Calculated properties

## α-Al2O3 in R-3c, Zn on Al's site next to Zr on Al's site, charge 0, atom: Zr with 6 O at 2.03 to 2.07 Å, part of the defect
PBEsol ΔSCF on r²SCAN geometries results
remark: such values missed their lab check, which had only other elements
Zr 3d core-level binding energy shift relative to substitutional Zr on the Al site in charge state +1: -0.73 eV

## tetragonal rutile SnO2, substitutional antimony on the tin site neighboring substitutional gallium on the tin site, charge +1, spin 1/2, about Cs symmetry, nucleus: Ga with 6 O at 1.96 to 2.16 Å, part of the defect, 2.16 Å from the atom with the most spin
r²SCAN on HSE06 geometries results
remark: the isotropic part lacks core polarization; in a test radical the isotropic part was over 25% off the all-electron value
A_iso(⁶⁹Ga): -37.5 MHz
anisotropic part (A∥ − a_iso)/2 of the ⁶⁹Ga hyperfine interaction: 0.73 MHz

## cubic Y2O3 in Ia-3, oxygen vacancy neighboring substitutional hafnium on the yttrium site, +1 charge state, on the yttrium site with 6 oxygen neighbors between 2.25 and 2.33 Å
r2SCAN results
remark: such values missed their lab check
initial-state O 1s core-level binding-energy shift relative to the perfect crystal, averaged over 2 atoms 2.2 Å from the defect center: 0.60 eV
initial-state O 1s core-level binding energy shift relative to the pristine crystal for an atom 2.5 Å from the defect center: 0.65 eV
initial-state O 1s core-level binding energy shift relative to the pristine crystal for an atom 2.7 Å from the defect center: 0.64 eV
initial-state O 1s core-level binding energy shift relative to the pristine crystal for an atom 3.1 Å from the defect center: 0.68 eV
initial-state O 1s core-level binding energy shift relative to the pristine crystal for an atom 3.3 Å from the defect center: 0.30 eV
initial-state ΔE_B(O 1s), defective minus perfect crystal, for a single atom 3.6 Å from the defect centre (lower signed value of 2 site types there): 0.23 eV

## electron-impact ion-pair formation from gas-phase Se(CF3)2 producing Se(CF3)⁻ and CF3⁺
CCSD(T)//ωB97X-D3(BJ) results
remark: not checked against measurements
0 K thermochemical threshold energy: 8.77 eV

## trivalent Ge center back-bonded to two Ge atoms and one O atom near the Ge(001)/GeO2 interface, 0.9 Å into the Ge from interface 1, total charge 0, reaction: Ge• + HF → Ge-F + H
RPBE results
remark: one path at one site in one model; a route with other bond changes is lower; an end point may not be fully relaxed; more than one step, with one saddle converged; not checked against measurements
apparent reaction barrier measured from the isolated neutral dangling bond and gaseous HF: 2.09 eV

## SiH3N(CH3)2(ads) on Mo3Si(110) with Si termination and a precoverage of 8.9 Si/nm², periodic surface cell of 1.35 square nanometres
r²SCAN+rVV10//rev-vdW-DF2 results
remark: the same calculation in rev-vdW-DF2 missed its lab check on clean surfaces; it binds differently on the clean surface
ΔΔE_ads vs. clean surface (positive = weaker binding): 1.31 eV

## H interstitial in the interfacial region of Al2O3 on As-terminated (001) GaAs, 7.3 Å into the GaAs from interface 2, the lower As-terminated (001) face of GaAs against Al2O3, bonded to 1 As + 1 Ga at charge +1, bonded to 1 Ga at charge -1
HISS results
remark: one site in one model; a metastable level in HSE06; its depth differs with its charge; the same calculation in HSE06 missed its lab check
thermodynamic charge transition level ε(0/-1) referenced to the GaAs valence band maximum: 0.81 eV

## amorphous InGaZnO4 surface model (OH coverage = 6.9 nm⁻²), band of the Al-C stretch of CH3 bonded to Al (mixed with the skeletal bend at Al bonded to C and three O; rock of CH3 bonded to Al; one mode per cell) at the reacting site before the step O-AlMe(OiPr)* + H2O → O-Al(OH)(OiPr)* + CH4 (earlier: AlMe2(OiPr) monomer binds at O-H and loses Me as CH4), slab model with a cell area of 1.2 nm²
PBEsol results
remark: not checked against measurements; one small patch, and a learned potential made the glass; rough, from few k-points
in-plane IR intensity per cell (x + y): 18 km/mol

## 3C-SiC (F-43m) with Se on 3.12% of the Si sites (1.5×10²¹ cm⁻³), periodic array of neutral dopants, at the undoped r2SCAN lattice, site symmetry -43m, no spin-orbit coupling
TASK on r²SCAN geometries results
remark: the same calculation in HSE06 missed its lab check; another form is close in energy, and other methods may prefer it
calculated shift in bandgap energy from the undoped to the doped crystal (host-like band edges): -0.123 eV

## vacant O site in amorphous In–Ga–Zn oxide (In:Ga:Zn = 2:1:1), 171-atom model no. 2
HSE06 results
remark: a learned potential made the glass; not checked against measurements; the RPA puts such levels lower in energy
E_c − E(+2/0), lowest-energy site for each charge state: -0.47 eV

## hydroxylated (101) face of α-cristobalite SiO2 with 4.9 OH nm⁻² present as single silanols, band of the symmetric C-H stretch of CH3 bonded to Si (3 modes per cell) at the reacting site before the step O-SiMe3* + Al2Me6 → O-Al2Me5* + SiMe4 (earlier: SiMe3(NMe2) binds at O-H and loses NMe2 as HNMe2), slab model with a cell area of 1.6 nm²
PBEsol results
remark: not checked against measurements; rough, from few k-points
in-plane IR intensity per cell (x + y): 6.3 km/mol

## cubic La2O3 in Ia-3, interstitial Cl
r²SCAN with HSE06 band edges results
remark: a lower state may be missing; the guest may have taken a host atom's site
E_ZPL (electron capture, initial charge 0): 3.80 eV
relaxation energy for electron capture in charge state 0: 1.11 eV
⟨ħω⟩ (e⁻ capture, initial q = 0): 42 meV
HR factor S, lower limit (e⁻ capture, charge state 0): 26.4
classical electron capture barrier for charge state 0: 1.64 eV
full width at half maximum of the emission band at 300 K for electron capture at charge 0: 0.62 eV

## a-In-Ga-O (cation ratio In:Ga = 3:1), In atom (bonded to 6 O; 3.06 Å from the defect) at interstitial H (charge -1; as H on metal; nearest metals In at 1.9 Å, In at 1.9 Å, In at 2.4 Å, In at 3.1 Å and In at 3.2 Å)
HSE06 on r²SCAN geometries results
remark: such values missed their lab check, which had only other elements; a learned potential made the glass; usually not the lowest form at this charge
nuclear quadrupole interaction constant C_Q(¹¹⁵In): 259 MHz

## layered Ruddlesden-Popper perovskite Sr5Ti4O13, (001) film at 0% biaxial strain, space group Ccc2, the ideal Ruddlesden-Popper cell's axes a ≤ b
PBEsol results
remark: the same calculation in r2SCAN+rVV10 missed its lab check; functionals disagree on whether it's polar; the cell is polar, so this may be a frozen ferroelectric's response; r2SCAN+rVV10 missed a lab check of how strain shifts anatase's soft mode
soft-mode share of the c-axis lattice permittivity: 0.27

## α-AlF3(01-12) at the hexacoordinated surface site, top Al atom (originally bonded to 6 F) carrying 3 tfac (the surface has 3 F fewer; tfac = trifluoroacetylacetonate), in-plane supercell area: 1.92 nm2
r²SCAN+rVV10 results
remark: a state may be metastable
Bader charge of the Al atom: 2.64 e
Σq_Bader over the ligands: -2.53 e
Δz(Al), outward positive: 1.76 Å
shortest bond distance from the Al atom to the surface: 1.75 Å
number of remaining Al–surface bonds: 2

## amorphous phase of In-Ga-Zn-O with 3:2:1 cation stoichiometry, Ga atom (neighbours O at 1.84, 1.86, 1.93, 2.08 and 2.09 Å; nearest metal Ga at 2.99 Å), quenched sample no. 8, free of defects
r2SCAN results
remark: not checked against measurements; a learned potential made the glass
ΔE_B(Ga 1s, initial state) with respect to the pristine-film Ga average: -0.08 eV